Calculated properties

Within HSE06, a pair made of a W dopant on a Hf site and a S dopant on an O site (W_Hf–S_O) in baddeleyite-type HfO2 (remark: S_O–W_Hf(+6) may not be converged; the host may rearrange around S_O–W_Hf(+6); a level of S_O–W_Hf may be missing) is found to have a net spin moment at charge +6 of 0 μ_B.